Calculated properties

transition-state theory on r2SCAN+rVV10 run on Ge(111):H (1 H per top Ge), etch step (*Ge)SiF3 + HF(g) → *GeH + SiF4(g) (HF breaking the last Si-Ge back bond), A_cell = 1.25 nm² (remark: this method missed its lab check on barriers) finished: log10 of the elementary-step rate per free surface site in s⁻¹ from the gas at p = 1 Torr and T = 25 °C = -15.2, log10 of the elementary-step rate per free surface site in s⁻¹ from the gas at p = 1 Torr and T = 250 °C = -7.7, log10 of the elementary-step rate per free surface site in s⁻¹ from the gas at p = 1 Torr and T = 600 °C = -3.5, log10(k/s⁻¹) for barrier crossing from the adsorbed state at 25 °C = -9.7, log10(k/s⁻¹) for barrier crossing from the adsorbed state at 250 °C = -0.6
DD-RSH-CAM run on CdTe, molybdenum in an interstitial position (remark: a lower state may be missing; spin-orbit coupling matters here, and is left out; less sure for a partly filled d or f shell; this method missed its lab check) finished: double donor level (2+/+) above Ev = 0.73 eV, double donor level (2+/+) below Ec = 1.23 eV
PBEsol on HSE06 geometries run on InP, vacancy on the indium sublattice neighboring an oxygen-on-phosphorus substitution, charge -1, spin 1/2, about Cs symmetry, nucleus: P with 3 In at 2.51 to 2.53 Å, 3.98 Å from the atom with the most spin, mean of 2 alike (remark: the isotropic part lacks core polarization; in a test radical the isotropic part was over 25% off the all-electron value) finished: isotropic component of the phosphorus-31 hyperfine tensor = 70.9 MHz, ³¹P dipolar HFC A_dip (A∥ = A_iso + 2A_dip) = 13.1 MHz
r2SCAN+rVV10 run on GeSe in the amorphous state, one He atom, at the minimum-energy site of one simulation cell, centre 2.75 Å from the closest atom of the guest-free glass, closest contact He···Se = 2.82 Å (remark: not checked against measurements; a learned potential made the glass) finished: incorporation energy relative to the isolated gas species (negative if bound) = 0.19 eV, ZPE term in the dissolution energy = 0.04 eV
HISS run on ordered Hf0.5Zr0.5O2 (space group Pc, No. 7), hydrogen in an interstitial position neighboring a carbon-on-oxygen substitution, O site, CN = 1 Hf + 2 Zr, ⟨d⟩ = 2.11 Å, M = 0 μB (q = +3) and 1 μB (q = +2), metastable geometry for q = +2 (remark: it has rearranged away from the named sites; one charge is never the lowest (negative U); such values missed their lab check) finished: structural relaxation energy of the q = +3 state from the atomic positions of the q = +2 state = 2.94 eV, Huang–Rhys factor on the q = +3 potential energy surface, starting from the q = +2 structure = 40, 1D effective phonon energy ħΩ, charge +3, +3/+2 CCD = 73 meV, structural relaxation energy of the q = +2 state from the atomic positions of the q = +3 state = 2.46 eV, Huang–Rhys factor on the q = +2 potential energy surface, starting from the q = +3 structure = 52, 1D effective phonon energy ħΩ, charge +2, +3/+2 CCD = 45 meV
rev-vdW-DF2//r2SCAN+rVV10 run on La2O3 (0001) (hexagonal, hydroxylated, 10.0 OH/nm²), reaction O-H* + ZnEt2 → O-ZnEt* + C2H6 (first ligand exchange), in-plane supercell area 1.20 nm² (remark: r2SCAN+rVV10 missed its lab check on barriers) finished: activation barrier from the adsorbed state = 0.76 eV, TS energy vs. separated reactants = -0.07 eV, reverse barrier from the adsorbed products = 1.63 eV, overall energy barrier including desorption (largest rise from any state to a later one) = 0.76 eV
PBEsol on r2SCAN geometries run on CoSi2 (space group Fm-3m), Pd migration by the vacancy mechanism, starting from Pd on Si's site and a vacancy of Si, whose lowest pair has Pd moved to Co's site, rich limits set by the pure elements or spontaneous vacancies, ignoring other compounds (remark: the same calculation in r2SCAN missed its lab check; a structure wasn't relaxed in its final electronic state; an upper bound; diffusion in real samples may be far faster) finished: diffusion activation energy at the equilibrium vacancy concentration under Co-rich conditions = 2.64 eV, diffusion activation energy at the equilibrium vacancy concentration under Si-rich conditions = 3.51 eV
r2SCAN molecular dynamics run on initially adsorbate-free Ru(0001) slab with O added at an areal density of 1.3 nm⁻², recoil ejection of O from the surface, individual trajectory of oxygen recoiling perpendicularly outward from the very top of the slab, initial kinetic energy 6.549 eV, 3 O–Ru bonds to the surface, 0 K, 0.76 nm² cell finished: potential energy gained by the system at time 6.28 fs = 1.42 eV, potential energy gained by the system at time 14.01 fs = 3.78 eV, potential energy gained by the system at time 25.23 fs = 5.09 eV, potential energy gained by the system at time 38.55 fs = 5.56 eV, potential energy gained by the system at time 59.55 fs = 5.81 eV
r2SCAN+rVV10 + harmonic transition-state theory on rescaled rev-vdW-DF2 geometries and vibrations run on H out-diffusion at the Si/Ti-terminated TiSi(210) surface, axes b < c < a, the most weakly bound atom of an adsorbed layer of 10.3 H atoms/nm² (10 per cell), with the others left on the surface, from its most stable site 2.15 to 4.3 Å deep to that up to 2.15 Å deep, no tunneling (remark: not checked against measurements; the saddle leads to a state with another adatom moved) finished: decadic logarithm of the 200 °C rate coefficient in s⁻¹ = 4.6, decadic logarithm of the 300 °C rate coefficient in s⁻¹ = 6.1, decadic logarithm of the 400 °C rate coefficient in s⁻¹ = 7.1
HSE06 on r2SCAN geometries run on non-crystalline In–Ga–Zn oxide with [In]:[Ga]:[Zn] = 2:1:3, O atom (bonded to 2 In and 1 Ga; 2.85 Å from the defect) at interstitial H (charge -1; as a hydroxyl; nearest metals Zn at 2.4 Å, Zn at 2.5 Å, Ga at 2.5 Å, In at 2.8 Å and Ga at 3.0 Å) (remark: such values missed their lab check; a learned potential made the glass; metals trap two of the electrons, and in HSE06 such forms are almost never as stable as charge +1; includes a lasting rearrangement of the glass) finished: C_Q(¹⁷O) = 6.24 MHz
DFT-r2SCAN run on three-coordinated Ge defect (2 × Ge, 1 × O neighbors) near the interface of Ge(001) with Al2O3, 0.3 Å into the Ge from interface 2, the lower (001) face of Ge against Al2O3, total charge 0, reaction: Ge• + NH3 → Ge-NH2 + H (remark: one path at one site in one model; the bonds that change differ from those named; the released atom ends up bonded, not free; only H's modes are counted, with one too many at the saddle; not checked against measurements) finished: zero-point vibrational energy (ZPVE) correction to the forward barrier height, with H = -0.038 eV, ZPE correction to the forward barrier (D) = -0.027 eV, change in reverse barrier height due to zero-point energy, H case = -0.003 eV, ZPE(transition state) − ZPE(final state) for deuterium = -0.002 eV, change in reaction energy due to zero-point energy, for hydrogen = -0.035 eV, difference in zero-point energy between products and reactants, with deuterium = -0.025 eV
r2SCAN+rVV10 run on short-circuited Ru(0001)/Pca2_1-ZrO2(111)/Ru(0001) heterostructure, 6 cation planes thick, hcp Ru strained to fit the film, abrupt single-domain model, polarization counted from cubic fluorite, with 1/2 O removed and 1/2 F added for each outermost cation at its top interface (remark: not checked against measurements) finished: difference in electron barrier height averaged over both contacts (upward minus downward polarisation) = 0.02 eV, up-polarity energy with respect to down polarity = -0.11 J/m², first-order offset voltage applied to the top electrode to make Pup and P_down equally stable = 0.16 V
r2SCAN ΔSCF run on a-GaZnO (Ga:Zn = 2:1), O atom (neighbours Ga at 1.86 Å (which has 4 O), Ga at 1.87 Å (4 O), Zn at 1.98 Å (4 O); 2.4 Å from the defect) at an O vacancy (charge +2; the missing O was bonded to 2 Ga and 1 Zn; nearest metals Zn at 1.7 Å, Ga at 2.2 Å, Ga at 2.6 Å, Ga at 3.1 Å and Zn at 3.1 Å) (remark: not checked against measurements; a learned potential made the glass; includes a lasting rearrangement of the glass; without the cell's charged background, about 0.2 eV higher per unit of positive charge) finished: O 1s XPS binding energy shift vs. the mean over O atoms in the defect-free film = 0.60 eV
r2SCAN molecular dynamics run on HF-modified a-HfO2 (10.0 HF per nm² added to the bare surface), recoil ejection of H from the surface, 7.709 eV H recoil perpendicular to and away from the surface, site 2.12 Å below the outermost atom, 1 H–F surface bond, cell area 1.19 nm², 0 K, one run (remark: a learned potential made the glass) finished: maximum restoring force on the H atom = 5.08 eV/Å, upward displacement of the H atom at maximum force = 1.33 Å, outgoing angle θ_out measured from the normal as the H gets clear of the surface = 68 deg, parallel kinetic energy E∥ of H on clearing the surface = 1.14 eV, kinetic energy Ek of the slab as the hydrogen atom comes free of the surface = 0.45 eV, largest displacement of any substrate atom when the hydrogen atom breaks free of the surface = 0.27 Å
HSE06 on r2SCAN geometries run on a-InGaO (In:Ga = 1:2), Ga atom (bonded to 4 O at 1.81 to 1.91 Å), quenched sample no. 7, free of defects (remark: such values missed their lab check; a learned potential made the glass) finished: ⁷¹Ga quadrupolar coupling constant C_Q = 27.0 MHz
RPBE//r2SCAN+rVV10 run on CrF3(01-12) at its fivefold site, reaction Cr* + 3 F* + Al(CH3)3(g) → Cr vacancy + CrF2(CH3)(g) + AlF(CH3)2(g) at a top Cr atom (originally bonded to 5 F), 1.27 nm² slab cell (remark: r2SCAN+rVV10 missed its lab check on which materials etch; includes a rearrangement of the surface; its electronic state is in doubt) finished: ΔE_rxn per atom removed (overall reaction) = 2.55 eV
optB88-vdW//rev-vdW-DF2 run on SiH3 adsorbed on Si-terminated IrSi(011) (axes b < a < c) carrying 5.7 preadsorbed F per nm², slab cell with a surface area of 1.57 nm² (remark: the same calculation in rev-vdW-DF2 missed its lab check on clean surfaces; the surface itself rearranges; the layer rearranges into a lower form than its reference; an adsorbed state may be short-lived) finished: formation energy relative to SiH4(g) and H2(g) = -1.43 eV
r2SCAN+rVV10//rev-vdW-DF2 run on atomic H adsorbed on Ni-terminated δ-Ni2Si(100) (axes b < a < c) precovered with 5.7 CO per nm², 1.05 nm² cell (remark: the same calculation in rev-vdW-DF2 missed its lab check on clean surfaces) finished: formation energy referenced to gas-phase H2 = -0.28 eV, E_ads − E_ads(clean surface), positive if weaker = 0.06 eV
r2SCAN+rVV10 on rev-vdW-DF2 geometries run on clean NiAl(110) surface, ordered monolayer of the phosphonic acid C2H7O3P (R-PO(OH)2 → RPO3H* + ½ H2, R = ethyl), 2-molecule cell, 3.46 molecules/nm² (remark: this kind of calculation missed its lab check; such changes were mostly too negative) finished: work-function modification Δϕ due to the coating = -1.83 eV
DFT-r2SCAN run on GaAs (space group F-43m, No. 216), Fe on Ga's site at the perfect screw dislocation, Burgers vector 1/2⟨110⟩, line along ⟨110⟩, core structure: glide set, reconstructed with a double period, one defect per 16.0 Å of line finished: dNN(Fe), bulk, q = -1 = 2.42 Å, Löwdin charge of Fe in the bulk, charge state -1 = 0.96 e, Hirshfeld magnetic moment of Fe in the bulk in charge state -1 = 3.33 Bohr magnetons
DFT-HSE06 run on V_O + N near the interface of a-SiO2 on a-InGaZnO4 (model 2), d_int = 0.5 Å (in a-InGaZnO4, from interface #1) (remark: one site in one model; the glass itself may hold the carrier; the passivant doesn't stay bonded at the defect; includes a wider rearrangement of the stack; an unsure charge correction; this method missed its lab check) finished: Et − Ev (+5/+4), a-InGaZnO4 = 0.81 eV
DFT-HSE06 run on alpha-quartz SiO2, copper in an interstitial position neighboring a germanium-on-silicon substitution, charge +2, spin 1/2, about C1 symmetry, nucleus: Ge with 4 O at 1.68 to 1.81 Å, part of the defect, 2.84 Å from the atom with the most spin finished: ⁷³Ge quadrupolar coupling constant = -52.5 MHz, ηQ = 0.83, net spin within the atom's Voronoi cell = 0.000 electrons, s-projected spin magnetization within the atom's PAW sphere = -0.001 electrons, d-orbital spin population in the atom's PAW sphere = -0.001 electrons
DFT-HSE06 run on antiferrodistortive SrTiO3, gold-on-titanium substitution, μ_tot(q = +1) = 0 μB, μ_tot(q = 0) = 1 μB (remark: one charge is never the lowest (negative U); depends on the cell's size; may include a distortion of the host itself; such values missed their lab check) finished: structural relaxation energy of the q = +1 state from the atomic positions of the q = 0 state = 1.35 eV, Huang–Rhys factor on the q = +1 potential energy surface, starting from the q = 0 structure = 32, 1D effective phonon energy ħΩ, charge +1, +1/0 CCD = 37 meV, structural relaxation energy of the q = 0 state from the atomic positions of the q = +1 state = 1.37 eV, Huang–Rhys factor on the q = 0 potential energy surface, starting from the q = +1 structure = 33, 1D effective phonon energy ħΩ, charge 0, +1/0 CCD = 36 meV
DFT-r2SCAN run on N on Ge's site with added H near the interface of pseudomorphic Si0.5Ge0.5 on Si(001), d_int = 3.1 Å (in Si0.5Ge0.5, from interface #1) (remark: one site in one model; the passivant doesn't stay bonded at the defect; not checked against measurements) finished: binding energy of H relative to an interstitial H 8.1 Å into the Si0.5Ge0.5, EF at the VBM of Si0.5Ge0.5 (positive = bound) = 1.80 eV, E_bind(H) w.r.t. H_i 8.1 Å into Si0.5Ge0.5, positive if bound, EF = E_midgap of Si0.5Ge0.5 = 1.62 eV